{"formula": "a-In-Ga-Zn-O (In:Ga:Zn = 2:1:1) containing an O_i defect", "case": "where, in charge state 0, a peroxide bond joins an O with 2.25 and 2.34 Å bonds to In and an O with 2.23, 2.29 and 2.30 Å bonds to In", "xc": "HSE06 (relaxed in HSE06)", "remark": "a learned potential made the glass; not checked against measurements, and a related check on crystals missed; one site in one model; includes a lasting rearrangement of the glass", "effective correlation energy U_eff [eV]": -0.90}
{"formula": "As vacancy near the interface of Al2O3 on cation-terminated In0.5Ga0.5As(001)", "case": "interface 1 (Al2O3 on the upper cation-terminated (001) face of In0.5Ga0.5As), 7.9 Å into In0.5Ga0.5As, bonded to 2 Ga + 2 In", "xc": "r2SCAN meta-GGA", "remark": "one site in one model; the same calculation in HSE06 missed its lab check", "effective correlation energy U (negative for negative-U behavior), charge state +1 [eV]": 1.29}
{"formula": "a C vacancy near the interface of SiO2 on 4H-SiC(1-100)", "case": "3.8 Å into the 4H-SiC from interface 2, at a site bonded to 4 Si", "xc": "HSE06 hybrid DFT", "remark": "one site in one model; this method missed its lab check", "effective correlation energy U (negative for negative-U behavior), charge state +1 [eV]": 0.14, "effective correlation energy U (negative for negative-U behavior), charge state 0 [eV]": 1.16, "effective correlation energy U (negative for negative-U behavior), charge state -1 [eV]": 0.02}
{"formula": "interstitial O near the interface of amorphous SiO2 on amorphous InGaZnO4", "case": "4.7 Å into the amorphous InGaZnO4 from interface 1, bonded to 1 Ga + 1 In + 1 O at charge +2, bonded to 2 Ga + 2 In at charge -2", "xc": "HISS", "remark": "one site in one model; the defect moves or rebonds away from this site; its depth differs with its charge; the same calculation in HSE06 missed its lab check", "effective correlation energy U (negative for negative-U behavior), charge state +1 [eV]": -0.34}